DFT results

* 4H-SiC, nearest-neighbor B(C)–B(Si) pair, 4H polytype, charge -1, spin 1/2, on the hexagonal site of Si and the quasi-cubic site of C, about Cs symmetry, nucleus: Si with 4 C at 1.89 to 1.92 Å, 3.05 Å from the atom with the most spin: r²SCAN on HSE06 geometries (remark: the isotropic part lacks core polarization) ²⁹Si Fermi contact term -12.1 MHz, anisotropic ²⁹Si hyperfine constant b (A∥ = a + 2b) -2.30 MHz
* diamond cubic Si (space group Fd-3m), nearest-neighbor C(Si)–Sb(Si) pair, charge 0, spin 1/2, about C3v symmetry, nucleus: Si with 4 Si at 2.34 to 2.36 Å, 6.38 Å from the atom with the most spin, mean of 3 alike: DD-PBE0 on HSE06 geometries (remark: the isotropic part lacks core polarization) ²⁹Si Fermi contact term -9.62 MHz, anisotropic ²⁹Si hyperfine constant b (A∥ = a + 2b) -0.99 MHz
* β-Si3N4 (space group P63/m), nearest-neighbor B(Si)–V(N) pair, charge -1, spin 1/2, on the N site with 3 Si at a mean 1.73 Å, about Cs symmetry, nucleus: Si with 3 N at 1.81 to 1.83 Å, with the most spin, mean of 2 alike: HSE06 (remark: this charge is never the stable one; the isotropic part lacks core polarization) ²⁹Si Fermi contact term -970 MHz, anisotropic ²⁹Si hyperfine constant b (A∥ = a + 2b) -29.0 MHz
* alpha-quartz SiO2, nearest-neighbor As(Si)–V(Si) pair, charge 0, spin 1/2, about C1 symmetry, nucleus: Si with 4 O at 1.60 to 1.62 Å, 3.6 Å from the atom with the most spin: PBEsol on HSE06 geometries (remark: the isotropic part lacks core polarization) ²⁹Si Fermi contact term -0.09 MHz, anisotropic ²⁹Si hyperfine constant b (A∥ = a + 2b) -0.29 MHz